When the removal of one oxygen atom from an isolated CrO2 molecule to leave CrO is calculated with r2SCAN-D4//ωB97X-D3(BJ) (remark: not checked against measurements; the double hybrid and the other functionals disagree), the energy required to break the bond at T = 0 K is 5.44 eV. When the reaction Ru(tmm)(CO)3 → Ru(tmm)(CO)2* + CO (Ru(tmm)(CO)3 = tricarbonyl(trimethylenemethane)ruthenium) at a full inhibitor layer of CF3COOH (bound by CF3COOH + NH2* → C2O2F3* + NH3; 3.4 per nm²) on amorphous Si3N4 with 4.3 NH2 and 4.3 NH per 100 Å² of surface (10 Pa gas pressure, 1.16 nm² cell) is calculated with transition-state theory on optB88-vdW//r2SCAN+rVV10 (remark: not checked against measurements; its edge-sharing tetrahedra may be unusually reactive; one patch of a glass that a learned potential made; the slab has a lower form; with estimated vibrations), the log10 of the rate constant from the adsorbed state in s⁻¹ at 250 °C is -7.5. We ran r2SCAN+rVV10//rev-vdW-DF2 on CH3C(CH)NC adsorbed on Ni/Si-terminated NiSi(111) (remark: the same calculation in rev-vdW-DF2 missed its lab check; the surface itself rearranges) and found that its formation energy referenced to gas-phase CH4, NH3 and H2 is 5.15 eV. We ran r2SCAN+rVV10 on the reaction SiH3Cl(g) → SiH3* + Cl* (dissociative adsorption) at two neighbouring top atoms (bare C and bare C) on 4H-SiC(000-1), otherwise H-terminated (surface supercell of 0.98 nm²) and found that its ZPE shift of the initial-state adsorption energy (before reaction) is 0.02 eV and its change in the product's energy relative to the separated reactants on including ZPE is 0.07 eV. We ran optB88-vdW//rev-vdW-DF2 on adsorbed C2H2 on Si-terminated TaSi2(10-12) (remark: the same calculation in rev-vdW-DF2 missed its lab check) and found that its binding energy to the surface (negative if bound) is -2.57 eV and its E_form using CH4 gas and H2 gas as references is 1.86 eV. We ran r2SCAN+rVV10 on one NH3 molecule in BPSG with an atomic ratio B:P:Si = 3:2:14 (modeled as Si28B6P4O75) (bottleneck ring of one model cell (8 Si, 3 B, 1 P, 12 O), center-to-nearest-atom distance 2.08 Å in the undisturbed glass, minimum contact distance 1.91 Å (H···O)) (remark: not checked against measurements; the glass is a bond-switching model; a lower path may be missing) and found that its permeation barrier (highest point on the lowest-barrier path through the glass, relative to the free gas) is 0.54 eV and its ZPE correction to the activation energy of permeation is 0.15 eV. When a full inhibitor layer of FC6H4NH2 (bound by FC6H4NH2 → C6H5NF* + ½ H2) on clean Mo(110) (1.54 nm² slab cell, inhibitor loading 2.6 molecules/nm²) is calculated with r2SCAN+rVV10 (remark: the full layer is bonded otherwise than a lone molecule), the maximum gap diameter in the layer after loss of its most weakly bound molecule is 4.7 angstrom, the fractional coverage based on van der Waals radii is 0.94, the maximum pinhole diameter is 1.2 angstrom and the mean z_top of the molecules above the surface is 3.3 angstrom. When an yttrium dopant on an indium site (Y_In) in zinc blende indium monophosphide (space group F-43m) (electrically neutral) is calculated with HSE06 (partly with r2SCAN force constants) + T-matrix and Boltzmann transport (remark: the same calculation in r2SCAN missed its lab check), the defect concentration for a 10% reduction in lattice thermal conductivity at room temperature is 3e+18 cm⁻³ and the defect concentration for a 50% reduction in lattice thermal conductivity at room temperature is 5.9e+19 cm⁻³. We ran HSE06 on r2SCAN geometries on an H on metal at an O vacancy holding two H (charge 0) in amorphous In-Ga mixed oxide with a molar In-to-Ga ratio of 1:1 (remark: such values missed their lab check, which had only other elements; a learned potential made the glass; some sites include a lasting rearrangement of the glass) and found that its absolute ²H quadrupole coupling constant C_Q, averaged over 8 sites is 0.067 MHz, its ²H nuclear quadrupole coupling constant C_Q (absolute value, minimum over 8 sites) is 0.029 MHz, its ²H nuclear quadrupole coupling constant C_Q (absolute value, maximum over 8 sites) is 0.087 MHz and its SD (1σ) of abs(C_Q) for ²H over 8 sites is 0.021 MHz. When one W atom on free-standing monolayer 1H-MoS2 with two neighbouring S vacancies in the upper face is calculated with rev-vdW-DF2 on r2SCAN+rVV10 geometries (remark: not checked against measurements; from below, a trap on the path costs more to leave; assumes that the spin changes freely; leaving the opening costs more; this method shows no barrier at that structure), the ΔE‡ for upward passage through the sheet, relative to the landing site on the lower face is -0.01 eV. We ran r2SCAN+rVV10 on RuCpEt(CO)2 adsorbed on bare θ-TaN(0001), ending in Ta (coverage 1.12 per nm², reacted: split into RuC7H5O2 (on Ta) and C2H5 (on Ta), 1 Ru-C bond opened) (remark: this method missed its lab check; the surface is metastable, as it has a lower form; other products may be lower) and found that its reaction energy for chemisorption from the gas, with reaction at the surface (negative = exothermic) is -8.54 eV. We ran B2GP-PLYP-D3(BJ)//ωB97X-D3(BJ) on the gas-phase ion-pair formation e⁻ + Si(NH2)4 → Si(NH2)3⁺ + NH2⁻ + e⁻ (remark: not checked against measurements) and found that its 0 K thermochemical threshold energy is 9.45 eV. We ran LAK on r2SCAN geometries on an O atom (bonded to 3 Ga; 2.65 Å from the defect) at an O vacancy holding one H (charge -1; as H on metal; the missing O was bonded to 3 Ga; nearest metals Ga at 1.5 Å, Ga at 1.7 Å, Ga at 2.2 Å, Ga at 2.9 Å and Ga at 3.4 Å) in amorphous Ga2O3 (remark: such values missed their lab check; a learned potential made the glass; metals trap two of the electrons, and in HSE06 such forms are almost never as stable as charge +1; includes a lasting rearrangement of the glass) and found that its C_Q(¹⁷O) is 4.55 MHz. When interstitial H in a non-crystalline In-Sn-Zn mixed oxide (In:Sn:Zn = 3:1:2 by moles of metal) (independent structural model 4 with 145 atoms) is calculated with HSE06 + transition-state theory with r2SCAN prefactors (remark: a learned potential made the glass; the activation energy is too high, to judge by measurements), the activation energy of the defect's diffusivity at charge +1, 100 to 400 °C is 1.08 eV and the log10 of the diffusion prefactor in cm²/s (charge +1, 100 to 400 °C) is -2.1. When the surface reaction AlH(CH3)I(a) → AlHI(a) + CH3(a) over Al-terminated TiAl(110) (γ phase) is calculated with harmonic transition-state theory on r2SCAN+rVV10//rev-vdW-DF2 (remark: the same calculation in rev-vdW-DF2 missed its lab check on barriers; the slab's lower magnetic state isn't used), the log₁₀ of the forward rate constant kf (s⁻¹) at 200 °C is 8.2, the log₁₀ of the forward rate constant kf (s⁻¹) at 300 °C is 8.9, the log₁₀ of the forward rate constant kf (s⁻¹) at 400 °C is 9.4, the log10 of the reverse rate coefficient in s⁻¹ per surface site at 300 °C, for unit coverages of the reacting species is 11.9 and the log10 of the reactive sticking coefficient at 300 °C is 0.0. We ran r2SCAN+rVV10 on the polar Pca2₁ phase of HfO2 with 3.12 cat.% Ba and compensating vacancies on 1.56% of O sites (film orientation (001), -3% biaxial strain, Hf31BaO63 simulation cell, one quasi-random structure) (remark: not checked against measurements) and found that its a-axis lattice constant is 5.095 angstrom, its lattice parameter b is 4.869 angstrom and its unit-cell edge c is 5.175 angstrom. We ran HSE06 ΔSCF on r2SCAN+rVV10 geometries on a C atom (in C2H6N; bonded to 3 H and N; one of 2 alike) of the adsorbed product of the step SiMe3(NMe2) → SiMe3* + NMe2* on bare (101) surface of anatase TiO2 (surface concentration Γ = 0.86 nm⁻²) (remark: its lab check passed, but had no case like this; the product may have lower forms) and found that its BE(C 1s) relative to E_vac of the surface prior to adsorption (single-line experimental calibration) is 290.57 eV. When barium on a lattice site (Ba_Si) in diamond cubic elemental silicon is calculated with HSE06 hybrid DFT (remark: not converged with the cell's size), the 0–0 transition energy for electron capture starting from charge state +1 is 0.69 eV. When the reaction MeSH → SMe* + H* (by S-H scission; MeSH = methanethiol) on amorphous Al2O3 film surface with an areal OH density of 7.2/nm² (supercell area of 1.11 nm²) is calculated with HSE06-D3(BJ)//r2SCAN+rVV10 (remark: r2SCAN+rVV10 missed its lab check on barriers; one patch of a glass that a learned potential made; the slab has a lower form), the activation energy from the adsorbed state is 0.80 eV and the ΔETS (vs. separated reactants) is -0.03 eV. When Mg on Ga's site at the As core of the 90° Shockley partial in GaAs (space group F-43m) (Burgers vector 1/6⟨112⟩, line along ⟨110⟩, glide plane (111), core structure: glide set, with the double-period reconstruction, one defect per 16.0 Å of line) is calculated with r2SCAN meta-GGA, the distance between Mg and its closest neighboring atom at the core, charge -1 is 2.56 angstrom, the Löwdin charge on Mg at the dislocation core in charge state -1 is 1.43 e, the distance r from the core center, most stable site, charge state -1 is 0.8 angstrom and the excess Voronoi volume of its most stable site in the clean dislocation core, for charge state -1 is 3.0 %. When Ca and Hf co-doped wurtzite GaN (8.33% and 8.33% of cation sites, respectively) (film orientation (0001), +2% biaxial strain, Ga40Ca4Hf4N48 simulation cell, one quasi-random structure) is calculated with r2SCAN meta-GGA (remark: the same calculation in HSE06 missed its lab check), the theoretical band gap Eg (counting any defect levels) is 1.88 eV. We ran r2SCAN meta-GGA on a Ga atom (bonded to 5 O at 1.86 to 2.12 Å) in non-crystalline In–Ga–Zn oxide with [In]:[Ga]:[Zn] = 3:1:2 (pristine, quenched model 6) (remark: such values missed their lab check; a learned potential made the glass; the sign means little, as η is near 1) and found that its C_Q (e²qQ/h) of ⁷¹Ga is 9.4 MHz and its asymmetry parameter η of the electric field gradient tensor is 0.90. When the aqueous cleavage of the Si-H bond of SiH(SiH3)2-H (a cluster model of silicon) by OH⁻ with N(CH3)4⁺ (associative reaction path, 1 M etchant as a preformed complex, 3 added explicit waters) is calculated with r2SCAN-D4/SMD//B3LYP-D4 (remark: this method missed its lab check; the change with temperature is unreliable; rough, as its top isn't a saddle), the log10(k_Eyring/s⁻¹) per bond at 80 °C with 1 mol/L pre-associated etchant is 1.7. When interstitial F in amorphous In-Ga-Zn oxide (In:Ga:Zn = 2:1:3) (Fermi level at the conduction band minimum, against ½F2) is calculated with HISS (remark: a learned potential made the glass; not checked against measurements), the site-to-site standard deviation of the formation energy in charge state -1 is 0.24 eV. We ran PBE0-D3(BJ) on r2SCAN+rVV10 geometries on the reaction Si-O + HCl → Si-Cl + H-O of one molecule with one Si-O bond in FSG (SiOF) with 7 at.% F (modeled as Si36F8O68) (one typical bond, r = 1.62 Å, θ(Si–O–Si) = 142°, nearest neighbors of attacked Si: 4 O, of leaving O: 2 Si) (remark: barely checked against measurements; the glass is a bond-switching model; probably about 0.2 eV too low, to judge by coupled cluster on molecules; the highest of 2 saddles) and found that its relative TS energy ΔETS (w.r.t. the gas-phase reactant and guest-free glass) is 1.68 eV and its barrier to reaction from the molecule's energetically most favourable state beside the bond is 2.12 eV. When the coincidence interface of RuAl(110) with Ti(0001) (matched at 10:18 surface cells, rotated by 5.3°, Ti strained by -2.2% and -4.2%) is calculated with DFT (PBEsol) (remark: not checked against measurements; an idealized interface; the partner is strained, as a thick film wouldn't be), the W_sep, cleavage plane in RuAl behind its interfacial layer is 4.37 J/m². When rock salt tantalum(IV) carbide (r2SCAN-optimized geometry) is calculated with r2SCAN meta-GGA, the average Fermi velocity is 10.2 ×10⁵ m/s. We ran transition-state theory on r2SCAN+rVV10 on the reaction Hf(NO3)4 → HfN4O12* (with its ring open) at a full inhibitor layer of aniline (bound by aniline → C6H6N* + ½ H2; 5.4 per nm²) on clean Cu(111) (10 Pa gas pressure, 1.48 nm² cell) (remark: not checked against measurements; a surface atom is drawn up, over an unknown barrier; an unconfirmed saddle; its electronic state is in doubt; the product can fall back, so it assumes a further step that takes 1 s; with estimated vibrations) and found that its log10 of the site-normalized net reaction rate in s⁻¹ at 150 °C, with competing channels neglected is -14.7, its log10 of the site-normalized net reaction rate in s⁻¹ at 250 °C, with competing channels neglected is -14.6 and its log10 of the site-normalized net reaction rate in s⁻¹ at 350 °C, with competing channels neglected is -14.5. We ran PBEsol ΔSCF on r2SCAN+rVV10 geometries on a surface Hf atom (bonded to 6 O, and to I of the adsorbate; 1.8 Å below the adsorbate-free surface's top heavy atom; one of 3 alike) beside reacted HfI4 (split into HfI3 (on Hf and O) and I (on Hf)) on hydroxylated monoclinic HfO2(-111), with 2.3 terminal OH and 2.3 bridging OH per nm² (coverage 0.76 per nm²) (remark: its lab check passed, but had no case like this; its calibration, in a metal, may not carry over; other products may be lower; less sure for a transition metal in a compound) and found that its BE(Hf 4f7/2) relative to E_vac of the surface prior to adsorption (single-line experimental calibration) is 21.03 eV. We ran ωB97M-V//ωB97X-D3(BJ) on gaseous PbBr2 (name: lead dibromide) and found that its energy change on structural relaxation of the cation after vertical ionization is -0.59 eV and its negative-ion energy change on relaxing from the neutral's geometry is -0.22 eV. When a tellurium dopant on a silicon site (Te_Si) in B20 ruthenium monosilicide is calculated with r2SCAN with HSE06 band edges (remark: an unsure finite-size correction; spin-orbit coupling matters here, and is left out; a level near a band edge may be too shallow; may be too deep; a charge may not be stable; only probably shallow; this method missed its lab check), the (+/0) donor level above the valence band is 0.70 eV and the (+/0) donor level below the conduction band is 0.05 eV. When the initial uptake of HfCl4 after the inhibitor butanal (100 Pa; a layer with a one-molecule gap in each cell wherever it stays) on bare C54-TiSi2(001) vs. a-SiO2 (4.1 OH/nm²) (P_prec = 10 Pa) is calculated with transition-state theory on optB88-vdW//r2SCAN+rVV10 (no better than guessing on published processes) (remark: r2SCAN+rVV10 missed its lab check on sticking probabilities; first steps on ideal surfaces, not a film's selectivity; one patch of a glass that a learned potential made; the slab has a lower form; this approach missed its lab check on selectivity; uptake on TiSi2(001) is rough), the log10 of the uptake rate ratio, TiSi2(001) versus SiO2, 150 °C is 0.0 and the log10 of the uptake rate ratio, TiSi2(001) versus SiO2, 250 °C is 0.0.